DFT results

a Ti2O(0001)/Au(111) junction, fit 2 was studied in r2SCAN+rVV10, where its work of separation equals 4.36 J/m^2, its shortest distance across the interface equals 2.71 Å and its ΔΦ (Ti2O relative to Au) equals -0.490 eV.
Within r2SCAN+rVV10, an IrO2(110)/V3S(110) junction is found to have a work of separation of 3.84 J/m^2, a shortest distance across the interface of 1.94 Å and a ΔΦ (IrO2 relative to V3S) of 2.46 eV.
Within r2SCAN+rVV10, a V2AlC(0001)/trigonal La2O3(0001) junction (remark: this method failed a lab check: work of separation) is found to have a work of separation of 1.86 J/m^2.
Within r2SCAN+rVV10, an YAg(110)/TiSi2(111) (Fddd) junction is found to have a work of separation of 2.41 J/m^2, a shortest distance across the interface of 2.55 Å and a ΔΦ (YAg relative to TiSi2) of -1.17 eV.
Cmcm CrB(010) on R-3m CuAlO2(01-12) was studied in r2SCAN+rVV10 (remark: this method failed a lab check: work of separation), where its work of separation equals 2.27 J/m^2.
a Sn(101)/HfSiO4(100) junction was studied in r2SCAN+rVV10 (remark: this method failed a lab check: work of separation), where its work of separation equals 0.678 J/m^2.
Within r2SCAN+rVV10, a ZnTe(110)/ScPdSb(110) junction is found to have a work of separation of 1.53 J/m^2, a shortest distance across the interface of 2.60 Å and a dipole potential step across the interface of -0.0225 eV.
R-3c AlF3(0001) on P4/mmm Ca3BN3(110), fit 2 was studied in r2SCAN+rVV10, where its work of separation equals 1.54 J/m^2, its shortest distance across the interface equals 1.79 Å and its dipole potential step across the interface equals 2.72 eV.
a Ca2Sn(101)/MgGeN2(120) junction was studied in r2SCAN+rVV10, where its work of separation equals 2.04 J/m^2, its shortest distance across the interface equals 2.37 Å and its dipole potential step across the interface equals -0.936 eV.
Within r2SCAN+rVV10, a Na(100)/Y3Ge4(001) junction is found to have a work of separation of 0.947 J/m^2, a shortest distance across the interface of 2.93 Å and a ΔΦ (Na relative to Y3Ge4) of -1.81 eV.
Within r2SCAN+rVV10, a rhombohedral GeTe(11-20)/CuGaSe2(101) junction is found to have a work of separation of 0.557 J/m^2, a shortest distance across the interface of 2.37 Å and a dipole potential step across the interface of -0.0190 eV.
Within r2SCAN+rVV10, a ZrGeO4(001)/BaS(100) junction is found to have a work of separation of 0.716 J/m^2, a shortest distance across the interface of 2.18 Å and a dipole potential step across the interface of 1.40 eV.
Within r2SCAN+rVV10, a Rh2P(111)/Ba3Nb2O8(0001) junction (remark: this method failed a lab check: work of separation) is found to have a work of separation of 0.647 J/m^2.
an YbSi2(11-20)/Ta2AlC(0001) junction was studied in r2SCAN+rVV10, where its work of separation equals 3.58 J/m^2, its shortest distance across the interface equals 2.51 Å and its ΔΦ (YbSi2 relative to Ta2AlC) equals -1.16 eV.
Within r2SCAN+rVV10, Fd-3m MgSc2S4(110) on P-4m2 CdZnTe2(100) [zincblende (110)] is found to have a work of separation of 0.508 J/m^2, a shortest distance across the interface of 2.30 Å and a dipole potential step across the interface of -0.504 eV.
a SiC(100) (F-43m)/RuSe2(100) junction was studied in r2SCAN+rVV10, where its work of separation equals 3.24 J/m^2, its shortest distance across the interface equals 1.93 Å and its dipole potential step across the interface equals 1.59 eV.
a Co3O4(110)/Ga2AsP(100) [zincblende (110)] junction was studied in r2SCAN+rVV10, where its work of separation equals 1.58 J/m^2, its shortest distance across the interface equals 1.91 Å and its dipole potential step across the interface equals -0.0401 eV.
a TaRu(101)/ThOS(001) junction was studied in r2SCAN+rVV10 (remark: this method failed a lab check: work of separation), where its work of separation equals 1.71 J/m^2.
a SrMnO3(100)/Ba4As2O(001) junction was studied in r2SCAN+rVV10, where its work of separation equals 1.93 J/m^2, its shortest distance across the interface equals 2.56 Å and its dipole potential step across the interface equals 2.57 eV.
an InP(110)/tetragonal BaTiO3(100) junction was studied in r2SCAN+rVV10, where its work of separation equals 0.751 J/m^2, its shortest distance across the interface equals 2.25 Å and its dipole potential step across the interface equals 0.118 eV.
a Bi4Se3(0001)/Cu(111) junction, fit 4 was studied in r2SCAN+rVV10, where its work of separation equals 1.20 J/m^2, its shortest distance across the interface equals 2.64 Å and its ΔΦ (Bi4Se3 relative to Cu) equals -0.749 eV.
a RbLuS2(0001)/ε-GaSe(0001) junction was studied in r2SCAN+rVV10, where its work of separation equals 0.298 J/m^2, its shortest distance across the interface equals 3.71 Å and its dipole potential step across the interface equals -2.87 eV.
Within r2SCAN+rVV10, a Li(100)/Cu3Sn(001) junction is found to have a work of separation of 1.69 J/m^2, a shortest distance across the interface of 2.38 Å and a ΔΦ (Li relative to Cu3Sn) of -1.52 eV.
Within r2SCAN+rVV10, a Mg(0001)/ThTe(100) junction, fit 4 is found to have a work of separation of 1.95 J/m^2, a shortest distance across the interface of 3.18 Å and a ΔΦ (Mg relative to ThTe) of -0.101 eV.